Simulation summary

CH3CHNC(CH3)NC(CH2)CH3* ⟶ CH3C(CH2)NC(CH3)NCCH3* + H* at the Ni-terminated (100) facet of δ-phase Ni2Si (lattice constants b < a < c) was studied in optB88-vdW//rev-vdW-DF2 (remark: not checked against measurements), where its reaction energy for separately adsorbed reactants and products equals 0.66 eV.
the reaction Al(CH3)2F* → Al(CH3)2* + F* on Al/Rh-terminated RhAl(110) was studied in RPBE//rev-vdW-DF2 (remark: this method puts whole depositions too far uphill), where its reaction energy for separately adsorbed reactants and products equals 0.71 eV.
Within rev-vdW-DF2 on r²SCAN+rVV10 geometries, the reaction Si-O + HBr → Si-Br + H-O of one molecule with one Si-O bond in methyl-terminated OSG (SiCOH) with Me/Si ≈ 0.67 (Si27C18O45H54 cell) (for one representative 1.61 Å Si–O bond, attacked Si coordinated by 4 O, leaving O by 2 Si, Si–O–Si angle 145°) (remark: the same calculation in r2SCAN+rVV10 missed its lab check on reaction energies; the glass is a bond-switching model) is found to have an energy of the product minus that of the free molecule plus the empty glass of 0.60 eV.
The reaction SiMe2(NMe2)2 → C6H17N2Si* + H* (by C-H scission; SiMe2(NMe2)2 = bis(dimethylamino)dimethylsilane) on bare C54-TiSi2(001) (1.57 nm² cell) was studied in optB88-vdW//r²SCAN+rVV10 (remark: not checked against measurements; other bonds change too; the slab has a lower form), where its adsorbed-product state energy with respect to the isolated reactants equals -0.80 eV.
The reaction [C4H9S]* + TiCl4 → Cl* + [C4H9S]TiCl3 at a full inhibitor layer of butanethiol (bound by BuSH → C4H9S* + ½ H2; 5.7 per nm²) on bare ruthenium(0001) (supercell area of 1.57 nm²) was studied in rev-vdW-DF2//r²SCAN+rVV10 (remark: not checked against measurements; the separated products may be too high), where its reaction energy including product desorption, relative to the separated reactants equals 1.63 eV.
The reaction Si-O + HF → Si-F + H-O of one molecule with one Si-O bond in low-k organosilicate glass (SiCOH) with a 1:1 CH3:Si ratio (Si22C22O33H66 supercell) (single site chosen for a low-energy transition state: bond length 1.63 Å, Si under attack with 3 O and 1 C neighbors, departing O with 2 Si neighbors and a bond angle of 132°) was studied in PBE0-D3(BJ) on r²SCAN+rVV10 geometries (remark: the same calculation in r2SCAN+rVV10 missed its lab check on reaction energies; the glass is a bond-switching model), where its energy of the product minus that of the free molecule plus the empty glass equals -0.20 eV.
Within rev-vdW-DF2 on r²SCAN+rVV10 geometries, the reaction Al-O + H2O → Al-OH + H-O of one molecule with one Al-O bond in amorphous Zr2Al2O7 (mean over 3 typical bonds) (remark: the same calculation in r2SCAN+rVV10 missed its lab check on reaction energies; a learned potential made the glass; the search is unsure in glasses with a metal; many such bonds gave no path; at some sites the attacked bond doesn't fully break) is found to have an energy of the product minus that of the free molecule plus the empty glass of 0.87 eV.
Within optB88-vdW//rev-vdW-DF2, the dissociation of Al(N(CH3)2)3Cl* into Al(N(CH3)2)3* and Cl* on Al-terminated θ-CuAl2(001) (remark: this method puts whole depositions too far uphill) is found to have a reaction energy for separately adsorbed reactants and products of 0.32 eV.
The reaction PH3 → PH2* + H* (opening one of the surface's Si-Ge bonds) on (2×1)-reconstructed Si0.5Ge0.5(100) with each dimer atom capped by one H (supercell area of 1.22 nm²) was studied in rev-vdW-DF2//r²SCAN+rVV10 (remark: not checked against measurements; one random arrangement of the alloy), where its adsorbed-product state energy with respect to the isolated reactants equals -0.23 eV.
Within r²SCAN+rVV10//rev-vdW-DF2, the reaction SiH3OCH(CH2N(CH3)2)(CH3)* → SiH2OCH(CH2N(CH3)2)(CH3)* + H* on Ni/Si-terminated NiSi(010) (axes b < a < c) (remark: not checked against measurements) is found to have a reaction energy for separately adsorbed reactants and products of -0.97 eV.
Within rev-vdW-DF2, CNH* -> NH* + C* at the Si-terminated tetragonal WSi2 (112) surface (remark: not checked against measurements; the surface itself rearranges) is found to have a reaction energy for separately adsorbed reactants and products of -0.34 eV.
Within r²SCAN+rVV10, the reaction Mo(CO)6 → Mo(CO)5* + CO at a full inhibitor layer of butyltrihydroxysilane (bound by Si(nBu)(OH)3 + H* → SiC4H11O2* + H2O; 2.8 per nm²), less one molecule per cell, on a-SiO2 with an OH site density of 4.1 sites/nm² (supercell area of 1.45 nm²) (remark: not checked against measurements; one patch of a glass that a learned potential made; the separated products may be too high; the slab has a lower form) is found to have a reaction energy including product desorption, relative to the separated reactants of 0.50 eV.